compound	symmetry	system	functional	remark	total spin moment m_s of the cell [Bohr magnetons]	maximum atom-resolved spin moment [Bohr magnetons]
epsilon-iron monosilicide	P2₁3, no. 198	zinc substitutional on iron, substituted fraction x = 1/16	r2SCAN+rVV10	doubtful: the moment doesn't fit the electron count, so bands are partly filled on this k-mesh	12.29	1.665